According to r²SCAN+rVV10, Ba₄P₄Si [P4₂/nmc, tetragonal] has a distance to the next valence band of 0.00 eV.
At the r²SCAN level, LiO₃RaY [Cmcm, orthorhombic] shows a distance to the next valence band of 0.00 eV.
According to r²SCAN, ordered LiTa₀.₅Nb₀.₅O₂ [P6̄m2, hexagonal] has a distance to the next valence band of 0.29 eV.
At the r²SCAN level, BaSnB12 [Fm-3m] shows a distance to the next valence band of 1.00 eV.
At the r²SCAN level, ordered Ba₀.₅Sr₀.₅ClF [P4mm, tetragonal] shows a distance to the next valence band of 0.00 eV.
According to r²SCAN+rVV10, AuBi₂Cs₅ [R3̄m, rhombohedral] has a distance to the next valence band of 0.29 eV.
According to r²SCAN+rVV10, BrCl₂Cs₂IPb [I4mm, tetragonal] has a distance to the next valence band of 0.85 eV.
At the r²SCAN+rVV10 level, C₁₀H₁₀O₃ [P1̄, triclinic] shows a distance to the next valence band of 0.00 eV.